| Formula | Symmetry | System | Method | Remark | Result |
|---|---|---|---|---|---|
| IGZO (InGaZnO₄) | P2/m | vanadium atom occupying a gallium lattice site, Ga and Zn ordered in rows, charge 0, spin 1, about Cs symmetry, nucleus: Zn with 4 O at 1.98 to 2.00 Å, 3.18 Å from the atom with the most spin, mean of 2 alike | DD-PBE0 on HSE06 geometries | - | ⁶⁷Zn quadrupolar coupling constant C_Q -5.49 MHz; spin density integrated over the atom's Voronoi cell 0.003 electrons |
| polar Pca2₁ HfO₂ containing La on 6.25% of cation sites together with compensating O-site vacancies on 1.56% of O sites | - | epitaxial constraint: polar phase (001), biaxial strain -1%, orientation of lowest energy for this phase, 1 SQS, Hf₃₀La₂O₆₃ | HSE06 on r2SCAN+rVV10 geometries | not checked against measurements | highest occupied level relative to that of the polar Pca2_1 film, aligned at the anions 0.00 eV; ΔE_C relative to the polar Pca21 film (aligned at the anions) 0.00 eV |
| ditungsten carbide (W₂C) | P3̄1m | zinc atom occupying a carbon lattice site (Zn(C)), energetically preferred site among the inequivalent ones | DFT-r2SCAN | - | net Bader charge of zinc -0.26 e; local magnetic moment on Zn 0 Bohr magnetons; trace of the relaxation volume tensor 7.5 Å^3; minimum Zn-C distance 2.16 angstrom; minimum Zn-W distance 2.41 angstrom |
| reaction Ir(cod)(Cp)* + O* → Ir(cyclo[CCHCHCHCH])(cod)* + OH* on Ir(111) precovered with 7.4 O per nm² | - | 1.61 nm² cell, cod: 1,5-cyclooctadiene | r2SCAN+rVV10//rev-vdW-DF2 | the same calculation in rev-vdW-DF2 missed its lab check on clean surfaces' barriers; a lower path, on which other bonds change too, may exist; the clean surface's cell may differ in width; the clean surface's value is doubtful | transition-state destabilization relative to the clean surface, both energies referenced to the gas (positive = less stable) 0.42 eV |
| reaction of adsorbed Cp with adsorbed atomic O to form adsorbed cyclo[CCHCHCHCH] and adsorbed OH on Cu(111) | - | - | harmonic transition-state theory on RPBE//rev-vdW-DF2 | - | log10 of the forward reaction rate per site in s⁻¹ at unit coverages and 200 °C 1.9; log10 of the forward reaction rate per site in s⁻¹ at unit coverages and 300 °C 3.8; log10 of the forward reaction rate per site in s⁻¹ at unit coverages and 400 °C 5.1; 300 °C reverse rate constant per site at unit coverages, log10(k/s⁻¹) 9.0 |
| α-quartz silica | - | osmium atom occupying a silicon lattice site (Os(Si)), charge -1, spin 3/2, about C2 symmetry, nucleus: Si with 4 O at 1.60 to 1.63 Å, 3.01 Å from the atom with the most spin, mean of 2 alike | r2SCAN on HSE06 geometries | the isotropic part lacks core polarization | ²⁹Si isotropic hf coupling (A_xx + A_yy + A_zz)/3 -3.45 MHz; axial component b of the ²⁹Si hyperfine tensor (A∥ = a + 2b) -0.77 MHz |
| vapor-phase ligand metathesis of IrH₂F₄ with BH₃ giving IrH₃F₃ and BH₂F | - | - | r2SCAN-D4//ωB97X-D3(BJ) | not checked against measurements; a species has a lower, rearranged form; strong spin-orbit coupling is left out; a species is a high-lying quartet, not what would really form | Δ_rH(298 K) -96.5 kJ mol⁻¹ |
| non-crystalline GeSe₂ | - | reaction Ge-Se + H2O → Ge-OH + H-Se of one molecule with one Ge-Se bond, at one 2.4 Å bond picked for a low product, with the attacked Ge bonded to 4 Se, and the leaving Se to 1 Se and 1 Ge at an angle of 108° to the bond, at the transition state | r2SCAN+rVV10 | a learned potential made the glass; a higher saddle may lie on the way | ν_imag (rest of the glass frozen) 84 cm^-1; leaving-group distance d(Ge–Se_lg) at the attacked Ge 3.25 angstrom; separation between the Ge under attack and the incoming molecule's O 2.02 angstrom; distance d(O–H) between the molecule's O and the H being transferred 1.02 angstrom; separation between the departing selenium and the hydrogen being transferred 2.10 angstrom |
| non-crystalline Ga₂O₃ | - | one N2 molecule, at one cell's bottleneck, in a ring of 6 Ga and 6 O atoms, centred 1.16 Å from the nearest atom of the undisturbed glass, closest contact N to O 2.31 Å | rev-vdW-DF2 on r2SCAN+rVV10 geometries | not checked against measurements; a learned potential made the glass; bonds of the glass change; for the intact gas, which may also react with the glass; a lower path may be missing | permeation activation energy E_P (maximum along the most favorable pathway through the glass, measured from the free gas) 5.07 eV; E_TS − E_min for diffusion (TS: highest point of the easiest path through the glass, min: lowest-energy site) 3.95 eV |
| the aqueous reaction CH3C(O)OOH + Si(OH)3(Si(GeH3)3) → CH3COOH + Si(OH)3(OSi(GeH3)3) | - | undissociated molecules at 1 mol/L in pure water, no explicit solvent | PBE0-D3(BJ)/SMD//B3LYP-D4 | checked against only a few measurements | free energy of reaction ΔG_r (T = 25 °C) -490.7 kJ mol⁻¹ |
| aqueous Si-N bond scission in Si(NH₂)F₂-N(SiH₃)₂ (a cluster representing silicon nitride) by H₃PO₄ in the presence of H₃O⁺ | - | 3 additional explicit water molecules, 1 M preassociated etchant, associative pathway | r2SCAN-D4/SMD//B3LYP-D4 | this method missed its lab check; the change with temperature is unreliable; probably overstates the barrier, as another protonated group would leave first; ωB97M-V's Si-N barriers are far below those from measured etch rates | log10 of the Eyring rate constant per bond (s⁻¹) at 80 °C and 1 M preassociated etchant 8.3; log10 of the Eyring rate constant per bond (s⁻¹) at 160 °C and 1 M preassociated etchant 8.3 |
| β-Si3N4 | P63/m | Hf on Si's site next to Si on N's site, charge 0, spin 1/2, on the N site with 3 Si at a mean 1.74 Å, about C1 symmetry, nucleus: N with 3 Si at 1.71 to 1.72 Å, 3.87 Å from the atom with the most spin | r2SCAN on HSE06 geometries | - | ¹⁴N quadrupole coupling constant e²qQ/h -2.15 MHz; spin density integrated over the atom's Voronoi cell 0.026 electrons |
| protolytic elimination of HCl from MoHCl₃ + H₂ to form MoH₂Cl₂ in the gas phase | - | - | ωB97X-D3(BJ) | - | length of the reacting Mo–Cl bond in the first reactant 2.22 angstrom; Mayer bond order in reactant 1 of the Mo–Cl bond involved in the reaction 1.10; net charge on the Mo atom in reactant 1 by Hirshfeld partitioning 0.57 e; reactive hydrogen–hydrogen bond length in the second reactant 0.76 angstrom; bond order (Mayer) of the second reactant's H-H bond involved in the reaction 1.00 |
| a regular Si-O bond near the interface of amorphous La2O3 on amorphous SiO2 | - | 2.7 Å into the amorphous SiO2 from interface 1, total charge 0, reaction: Si-O + NH3 → Si-NH2 + H-O | HISS | one path at one site in one model; not checked against measurements | barrier for the forward reaction 2.80 eV; E_TS − E_FS 2.89 eV; energy of reaction (final minus initial state) -0.09 eV |
| the gas-phase protolysis Sn(CH3)4 + HI → Sn(CH3)3I + CH4 | - | - | transition-state theory with Eckart tunneling on r2SCAN-D4//ωB97X-D3(BJ) | the same calculation in ωB97M-V missed its lab check on rates | log10 of the high-pressure-limit rate constant (cm³ molecule⁻¹ s⁻¹) at 100 °C -21.0; log10 of the high-pressure-limit rate constant (cm³ molecule⁻¹ s⁻¹) at 200 °C -19.3; log10 of the high-pressure-limit rate constant (cm³ molecule⁻¹ s⁻¹) at 300 °C -18.2; log10 of the high-pressure-limit rate constant (cm³ molecule⁻¹ s⁻¹) at 400 °C -17.4 |
| the gas-phase oxidative addition Pt(PF3)3 + CH4 → PtH(CH3)(PF3)3 | - | - | transition-state theory with Eckart tunneling on r2SCAN-D4//ωB97X-D3(BJ) | the same calculation in ωB97M-V missed its lab check on rates; may be far slower at low pressure | log10 of the high-pressure-limit rate constant (cm³ molecule⁻¹ s⁻¹) at 100 °C -29.9; log10 of the high-pressure-limit rate constant (cm³ molecule⁻¹ s⁻¹) at 200 °C -26.4; log10 of the high-pressure-limit rate constant (cm³ molecule⁻¹ s⁻¹) at 300 °C -24.0; log10 of the high-pressure-limit rate constant (cm³ molecule⁻¹ s⁻¹) at 400 °C -22.3 |
| Si-Si oxidation step for Si in HCl/H₂O₂/H2O solution (cluster model: SiHF₂-SiH₃) | - | 3 extra waters included explicitly, relative to the preassociated etchant at 1 M, multistep oxidation path | LC-ωPBE-D3(BJ)/SMD//B3LYP-D4 | this method missed its lab check; in ωB97M-V/SMD it lies below a neighboring minimum, so is no barrier from that side | Gibbs energy of activation for TS1 measured from the separated reactants (Si-O formation and H transfer, 25 °C) 43.1 kJ mol⁻¹ |
| 3C-SiC | F-43m | C on Si's site next to C on Si's site, 3C polytype, charge +1, spin 1/2, about Cs symmetry, nucleus: C with 4 C at 1.57 to 1.67 Å, part of the defect, 1.57 Å from the atom with the most spin | DD-PBE0 on HSE06 geometries | - | isotropic ¹³C hyperfine coupling constant -22.0 MHz; ¹³C anisotropic hyperfine parameter b (A∥ = a + 2b) 0.72 MHz; spin density integrated over the atom's Voronoi cell -0.006 electrons |
| elementary step CCHCH₂CHCCHCHC* + * → CCHCHCHCCHCHC* + H* on Pt(111) | - | - | harmonic transition-state theory on optB88-vdW//rev-vdW-DF2 | the same calculation in rev-vdW-DF2 missed its lab check on barriers | log10(k_f/s⁻¹) at 200 °C 3.1; log10(k_f/s⁻¹) at 300 °C 4.9; log10(k_f/s⁻¹) at 400 °C 6.2; 300 °C reverse rate constant per site at unit coverages, log10(k/s⁻¹) 5.2 |
| hydrolytic splitting of the Ge–Ge bond of the Ge model cluster GeH(GeH₃)₂-GeH₃ in water with the help of H₃PO₄ | - | 3 explicit H2O added, c(etchant) = 1 mol/L, alternative path other than the lowest found, dissociative | r2SCAN-D4/SMD//B3LYP-D4 | this method missed its lab check; rough, as a constrained structure stands in for a saddle; ωB97M-V's barriers for Ge and SiGe are far above those from measured etch rates | Gibbs free energy barrier at 25 °C (largest rise from the reactants or any preceding minimum) 174.2 kJ mol⁻¹ |
| Al_3 on single-layer MoTe₂ | - | before reaction with the surface | DFT-PBEsol | the same calculation in r2SCAN+rVV10 missed its lab check; the heaped form may be barely stable, or a saddle | energy of the heaped or upright form relative to the flat-lying form 0.28 eV |
| inward diffusive transport of F at the mixed Si–Ti termination of TiSi(210) | - | axes b < c < a, the most weakly bound atom of an adsorbed layer of 5.1 F atoms/nm² (5 per cell), with the others left on the surface, from its most stable site on the surface to that up to 2.15 Å deep | r2SCAN+rVV10 + harmonic transition-state theory on rescaled rev-vdW-DF2 geometries and vibrations | not checked against measurements | log10 of the rate coefficient in 1/s at 200 °C -10.9; log10 of the rate coefficient in 1/s at 300 °C -6.9; log10 of the rate coefficient in 1/s at 400 °C -4.0 |
| (Mg, W) co-doped layered hexagonal GaN with 25% Mg and 8.33% W on the cation sites, layers held flat | - | zero pressure, one Ga₃₂Mg₁₂W₄N₄₈ SQS | DFT-PBEsol | the same calculation in HSE06 missed its lab check | computed bandgap energy (counting any defect levels) 0.19 eV |
| silicon (Si) | - | nitrogen-sulfur pair (N(Si)–S(Si)), spin magnetic moments of 0 and 1 μB in charge states +1 and 0, respectively | DD-r2SCAN | depends on the cell's size; such values missed their lab check | vertical emission energy for radiative electron capture at charge state +1 0.13 eV; Franck-Condon photoionization energy for electron release from charge 0 0.17 eV; classical (Franck-Condon) emission energy for radiative hole capture at charge 0 0.98 eV; vertical absorption energy for exciting a valence band electron to the defect at charge +1 1.02 eV |